Relaxed structures from a DFT study of the etch step *Ga + *OH + HBr(g) → *Ga-Br + H2O(g) (HBr turning OH into H2O) on GaAs(110), with one OH on each top Ga and one H on each top As

They can include metastable forms and reference structures, such as a clean host or a free molecule. Learned potentials proposed many of the starting structures, and made any amorphous part.

A slab (As30BrGa30H23O11), relaxed in r2SCAN+rVV10 with the first 42 atoms held:
95
Lattice="11.9803 0 0 0 11.2952 0 0 0 27.5" pbc="T T F"
H 0.693 4.458 6.005
H 4.683 4.457 6.003
H 8.671 4.458 6
H 0.688 10.106 6.002
H 4.677 10.106 6
H 8.676 10.107 6.001
O 3.862 4.509 6.504
O 7.853 4.507 6.505
O 11.853 4.505 6.507
O 3.858 10.156 6.504
O 7.857 10.155 6.505
O 11.848 10.156 6.504
H 2.028 2.266 6.864
H 6.022 2.264 6.863
H 10.014 2.266 6.864
H 2.027 7.912 6.863
H 6.022 7.912 6.863
H 10.016 7.911 6.863
Ga 0.007 5.607 7.942
Ga 4 5.609 7.94
Ga 7.993 5.608 7.94
Ga 0.006 11.257 7.94
Ga 3.999 11.257 7.94
Ga 7.994 11.256 7.94
As 2.003 1.36 8.065
As 5.997 1.359 8.065
As 9.991 1.36 8.066
As 2.004 7.007 8.065
As 5.997 7.007 8.065
As 9.991 7.006 8.065
Ga 1.995 2.848 10.015
Ga 5.989 2.847 10.014
Ga 9.982 2.848 10.015
As 0 4.254 9.992
As 3.993 4.253 9.988
As 7.986 4.253 9.988
Ga 1.995 8.495 10.015
Ga 5.989 8.495 10.014
Ga 9.983 8.493 10.014
As -0.001 9.901 9.988
As 3.993 9.901 9.988
As 7.987 9.9 9.988
Ga 3.994 -0.001 11.999
Ga 7.981 -0.001 11.99
As 1.998 1.414 11.992
As 5.99 1.414 11.997
As 9.983 1.41 11.986
Ga 3.998 5.645 11.997
Ga 7.984 5.651 11.991
Ga 11.978 5.66 11.986
As 2.001 7.064 11.995
As 5.989 7.069 11.997
As 9.981 7.069 11.993
Ga 0.001 11.294 11.994
Ga 5.999 2.835 13.985
Ga 1.994 2.866 13.955
Ga 9.983 2.851 13.953
As 4.005 4.25 14.002
As 7.987 4.253 13.991
As 11.973 4.255 13.976
Ga 1.984 8.481 13.987
Ga 5.999 8.484 13.988
Ga 9.978 8.495 13.977
As 0 9.902 14.004
As 3.991 9.881 14.006
As 7.985 9.903 13.997
As 6.02 1.336 15.938
As 1.992 1.388 15.905
As 9.999 1.387 15.907
As 1.987 6.972 15.919
As 6.003 7.002 15.938
As 9.986 7.006 15.923
Ga 3.986 0.001 15.998
Ga 7.996 5.599 16.046
Ga 11.965 5.586 16.032
Ga 0 11.269 16.048
Ga 4.003 5.603 16.056
Ga 8.037 11.237 16.059
H 5.996 2.239 17.141
H 2.056 2.28 17.114
H 10.026 2.296 17.105
H 1.974 7.871 17.125
H 6.034 7.911 17.136
H 10.01 7.907 17.128
O 3.868 4.484 17.476
O 7.863 4.477 17.463
O 11.818 4.466 17.451
O 8.084 10.088 17.452
O 11.814 10.187 17.493
H 8.914 10.152 17.936
H 0.636 4.445 17.988
H 8.669 4.45 17.988
H 4.675 4.453 18.001
Br 3.825 10.017 17.959
H 0.655 10.112 17.992
